1. UAsSb (space group P4/nmm), neutral Sb vacancy, 24-atom cell, from the pure elements: PET-OMat-S (machine-learned potential) formation energy E_f 1.1 eV
2. CrCo2Zn2 (space group I4/mmm), neutral Cr antisite on the Zn site (CrZn), 25-atom cell, chemical potentials of the pure elements: DFT (PBEsol) formation energy E_f 1.0 eV
3. Hf4S2Se5Te (space group P3m1), neutral S vacancy (VS) (site 1 of 2), 48-atom cell, chemical potentials of the pure elements: MS0 (remark: doubtful: it includes the strain energy of another functional's geometry) formation energy E_f 4.4 eV
4. SrRu2BGe2 (space group P4/mmm), neutral C interstitial defect (C_i), 24-atom cell, chemical potentials of the pure elements: DFT (r2SCAN) formation energy E_f 1.7 eV